{"formula": "LiZn5", "sg": "P-62m, no. 189", "xc": "PBE", "Drude plasma frequency for light polarized along c [eV]": 7.986, "direction-averaged ρλ [10⁻¹⁶ Ω m²]": 11.25, "product of resistivity and electron mean free path in the ab plane [10⁻¹⁶ Ω m²]": 12.25, "(ρλ)_c [10⁻¹⁶ Ω m²]": 9.660, "Poisson's ratio νH in the Hill approximation": 0.270, "longitudinal sound speed in the polycrystalline material [km s⁻¹]": 4.122}
{"formula": "NiPdMn2", "sg": "I4/mmm, no. 139", "xc": "PBEsol", "remark": "not the ground state", "Drude plasma frequency for light polarized along c [eV]": 6.851, "direction-averaged ρλ [10⁻¹⁶ Ω m²]": 9.966, "product of resistivity and electron mean free path in the ab plane [10⁻¹⁶ Ω m²]": 13.43, "(ρλ)_c [10⁻¹⁶ Ω m²]": 6.576}